Compound; Case; Theory; Remark; Typical d_NN(Ta–Ta) [Å]; Typical Ta–Ir distance (closest Ir to each Ta) [Å]; Typical Ta–N distance (closest N to each Ta) [Å]; Typical d_NN(Ir–Ir) [Å]; Typical Ir–N distance (closest N to each Ir) [Å]; Typical d_NN(N–N) [Å]
amorphous Ir36Ta24N40; melt-quenched; DFT (PBEsol); "some light atoms bonded to each other; its elements have begun to separate, so it may depend on the cell's size; not fully relaxed; a learned potential made the glass"; 3.11; 2.73; 1.97; 2.59; 2.05; 2.62